Simulation summary

Compound  Symmetry  System  Theory  Remark  Net magnetic moment [μB/atom]
Cr1 Cu2 N1 Zn1  No. 123  -  AM05  -  0.25
plutonium triiodide  -  2D form  PBEsol+SOC  -  1.18
Mn4PdAl5  P4/mmm  -  PBEsol  -  0.86
U2N2Te  I4/mmm  -  BEEF-vdW  -  0.80
CaCo5  P6/mmm  +1.2% shear strain between [11-20] and [1-100]  r²SCAN  doubtful: the cells may be in different spin or electronic states, so their differences needn't come from the stated change  1.40
VSn2Se6  C2/m  +3% uniaxial strain along [010], other dimensions held  vdW-DF-C09  -  0.13
Fe1 Pd1 Sb1  No. 129  spins up-up-down-down  HSE12  -  0.00
NiLi2CuO4  P2/m  -  vdW-DF  -  0.31
Ce5 P4 S1  No. 71  -  PBEsol  -  0.20
Mn3Sn2Se2  R-3m  -  SCAN  doubtful: it relaxed to a cell whose proportions differ from the given one's by over 8%  1.48
Ba1 Ca1 Co2 O8  No. 5  on the lattice of BaCaIr2O8  r²SCAN  -  0.17
Ag1 Co3 Nb1 Ni1  No. 8  Cm order with 42% unlike pairs  r²SCAN  doubtful  0.75
CeHI2  R3m  -  rVV10+SOC  -  0.24
CrNi3Te4  R3m  spins 120° spiral  LDA  -  0.00
Ir1 La1 O6 Sb1  No. 149  -  PBEsol  -  0.11
Li2EuGeS4  I-42m  +1.5% biaxial strain in the (100) plane  HSE06  -  0.88
Al9 Co1 Nb1 Ru1  No. 146  -  r²SCAN  -  0.16
Bi3 Cd2 Mn1 S6  No. 12  on the lattice of MnCo2Bi3S6  HSE06  -  0.25
Co2 Pd1 Ta1  No. 59  -  PBEsol+SOC  -  0.27
Bi1 Cl6 K1 Mn1  No. 149  spins alternating (10-10) planes  PBEsol  -  0.00
Li3 Ni1 O2  No. 136  -  mBEEF  -  0.17
Co1 Mo1  No. 221  -  r2SCAN+SOC  not the ground state  1.20
Li2ReBr6  P-31m  -  LDA  not the ground state  0.33
Ag1 Co3 In2 Sn2  No. 160  -  PBEsol  -  0.13